Calculated properties

α-cristobalite SiO2(101) with 4.9 single silanols per nm², band of the Hf-O stretch of OH bonded to Hf (mixed with the bend of OH bonded to Hf; the 3rd highest in wavenumber of 3 such; 2 modes per cell) at the reacting site before the step Hf-O-H* + GaMe3 → Hf-O-GaMe2* + CH4 (earlier: HfCl4 binds at O-H and loses Cl as HCl, then H2O replaces the grafted group's Cl with OH, releasing HCl (three times)), 1.6 nm² cell by r2SCAN+rVV10 (remark: such values missed their lab check in r2SCAN+rVV10) → harmonic wavenumber (intensity-weighted mean) 546 cm-1, harmonic wavenumber with D in place of H 496 cm-1